formula & space group & system & method & E$_{ad}$ of F using r²SCAN [eV] \\
\hline
Sr2RuNbO6 & P21/c & (110) surface, slab: large & r²SCAN & -1.704 \\
Ti$_{5}$WC$_{6}$ & C2/m & - & r²SCAN & -0.772 \\
(100)-oriented fcc Zr surface & - & - & r²SCAN & -2.603 \\